crystal & functional & remark & result \\
\hline
Ir(211): cyclo[C(CH$_{3}$)CH$_{2}$CH$_{2}$CH$_{2}$CH]* → cyclo[C(CH$_{3}$)CH$_{2}$CH$_{2}$CHCH]* + H* & optB88-vdW//rev-vdW-DF2 & the same calculation in rev-vdW-DF2 missed its lab check & reaction barrier measured from the adsorbed reactant 0.32 eV; apparent activation barrier, referenced to the gas-phase reactant -1.87 eV \\
reaction AlCpI* → Al(Cp)* + I* on Al-terminated θ-CuAl2(001) & RPBE//rev-vdW-DF2 & the saddle has no imaginary mode on a rigid slab & reaction barrier measured from the adsorbed reactant 0.68 eV \\
cleavage of bromine from surface-bound SiBrCl, with SiCl and Br both staying adsorbed, on tetragonal WSi$_{2}$(112) terminated by silicon & rev-vdW-DF2 & this method missed its lab check & reaction barrier measured from the adsorbed reactant 0.17 eV \\
CCCC(ads) → 2 C2(ads) on IrAl(110) with Al/Ir termination & rev-vdW-DF2 & this method missed its lab check & reaction barrier measured from the adsorbed reactant 1.41 eV \\